DFT results

| formula | symmetry | method | result |
|---|---|---|---|
| PbRb$_{2}$Te$_{6}$Th$_{2}$ | C2/m | r²SCAN+rVV10 shifted to the HSE06 gap | refractive index along c* at a wavelength of 589 nm 2.59; refractive index along the b axis at 589 nm 3.04; refractive index along the a axis at 589 nm 3.04 |
| Cu$_{5}$La$_{2}$Ni$_{5}$ | Pmmm | DFT (r2SCAN) | shear modulus of elasticity 54.8 GPa; E 144 GPa; transverse contraction ratio 0.31; density ρ 8.46 g/cm3; incompressibility K 129 GPa; universal anisotropy factor A$_{U}$ 0.17 |
| Mn3V(PO4)4 | Pm | r²SCAN+U | formation energy per atom -2.37 eV atom⁻¹ |
| O$_{6}$PaPuRb | Imma | DFT (r2SCAN) | effective mass of holes in the a direction 9.3 mₑ; effective mass of holes in the c direction 20 mₑ; b-axis hole mass m$_{h}$,b 38 mₑ |
| Sr2InRhO6 | P21/c | DFT (r2SCAN) | E$_{hull}$ 0.0 meV atom⁻¹; cohesive energy 4.87 eV atom⁻¹; density ρ 6.23 g/cm3 |
| CrS$_{2}$ | R3m | r²SCAN+rVV10 shifted to the HSE06 gap | calculated absorption onset energy minus bandgap 0.09 eV; photon energy hν at the 10 per micron onset of direct absorption 1.13 eV; absorption coefficient at 589 nm from direct transitions 9.2 per μm; photovoltaic efficiency limit of a 0.5 μm film from direct optical transitions 29.9 % |
| InPdPt$_{3}$ | Pnma | DFT (r2SCAN) | formation energy per atom -0.36 eV atom⁻¹ |
| KSn(SO4)F | P-1 | hybrid DFT (HSE06) | calculated smallest direct gap 5.03 eV; bandgap calculated with spin–orbit coupling (SOC) 4.90 eV; calculated direct gap E$_{g}$,dir with spin-orbit coupling included 5.00 eV |
| Co$_{2}$Pt$_{3}$ | I4/mmm | DFT (r2SCAN) | average volume per atom 13.8 Å³/atom |
| InNi$_{4}$Sn$_{3}$Sr$_{2}$ | P$\bar{4}$m2 | DFT (r2SCAN) | formation energy per atom -0.38 eV atom⁻¹ |
| ErHoO$_{2}$S | P3m1 | DFT (r2SCAN) | average volume per atom 15.9 Å³/atom |
| CHfSnTi$_{2}$ | P4/mmm | DFT (r2SCAN) | abs(C$_{Q}$) for Ti 70.6 MHz; highest ν$_{NQR}$(Ti) 15.0 MHz; main component V$_{zz}$ of the EFG tensor at Sn 5.51 ×10²¹ V/m²; asymmetry parameter η of the Sn EFG tensor 0.11; main component V$_{zz}$ of the EFG tensor at C 0.62 ×10²¹ V/m²; asymmetry parameter η of the C EFG tensor 0.07 |
| Cl$_{3}$Tl | C2/m | r²SCAN + SOC | SOC-induced valence-band spin splitting 0.00 meV; valence-band spin-splitting strength α$_{v}$ 0.00 eV Å; conduction-band spin splitting Δ$_{c}$ 0.00 meV; spin-splitting strength α in the conduction band 0.00 eV Å |
| In2Ga2Al | P4/mbm | DFT (r2SCAN) | In 5s PDOS at E$_{F}$ (states/eV/In atom) 0.16; In 5p PDOS at E$_{F}$ (states/eV/In atom) 0.26; Ga 4s PDOS at E$_{F}$ (states/eV/Ga atom) 0.082; Ga 4p PDOS at E$_{F}$ (states/eV/Ga atom) 0.31; Al 3p PDOS at E$_{F}$ (states/eV/Al atom) 0.29 |
| FI$_{2}$La | P6$_{3}$/mmc | r²SCAN+rVV10 | first-order pressure coefficient of the electronic gap -19.9 meV/GPa; calculated V(dE_g/dV) 0.44 eV; calculated hydrostatic deformation potential of the lowest direct gap (dE/d ln V) 0.44 eV; incompressibility K 22.1 GPa |
| CsSiTe$_{3}$ | Cc | r²SCAN+rVV10 | occupied Te 5p band center relative to the valence band maximum -2.02 eV |
| O$_{7}$Te$_{3}$Tl$_{2}$ | P$\bar{1}$ | DFT (r2SCAN) | m$_{e}$* 0.86 mₑ |
| C$_{4}$CoHgN$_{4}$Se$_{4}$ | I$\bar{4}$ | DFT (r2SCAN) | elastic stiffness constant C$_{16}$ -0.3 GPa |
| Ag$_{3}$MnS$_{4}$ | I$\bar{4}$2m | DFT (r2SCAN) | on-site magnetic moment m_Mn 2.50 Bohr magnetons; on-site magnetic moment m_S -0.10 Bohr magnetons |
| Pt(NH3)2(OH)2Cl2 | P21/m | r²SCAN+rVV10 shifted to the HSE06 gap | n(0) 1.84; clamped-ion dielectric permittivity ε(∞) 3.37; refractive index n (λ = 589 nm) 1.88; long-wavelength refractive-index anisotropy 0.166; birefringence value (Δn) at λ = 589 nm 0.188; Abbe number (ν$_{d}$) 29 |
| NbSe$_{4}$Tl$_{3}$ | I$\bar{4}$3m | r²SCAN+rVV10 | first-order pressure coefficient of the electronic gap -126 meV/GPa; calculated V(dE_g/dV) 3.28 eV; calculated hydrostatic deformation potential of the lowest direct gap (dE/d ln V) 3.28 eV; incompressibility K 26.0 GPa |
| LaZnGa6 | P4/mmm | DFT (r2SCAN) | bulk resistivity times mean free path along the axis where the product is largest 40.9 ×10⁻¹⁶ Ω m² |
| Li4Fe3Cr3Nb2O16 | Cm | r²SCAN+U | formation energy per atom -2.37 eV atom⁻¹ |
| AuSnSr | Pnma | DFT (r2SCAN) | shear modulus of elasticity 31.6 GPa; E 79.8 GPa; transverse contraction ratio 0.26; density ρ 8.43 g/cm3; incompressibility K 53.0 GPa; universal anisotropy factor A$_{U}$ 0.31 |